DFT results

* monoclinic NaPS2 [C2/c]: PBEsol ΔHf -0.6 eV atom⁻¹
* TiZn2Si [P4/mmm]: AM05 ΔHf -0.4 eV atom⁻¹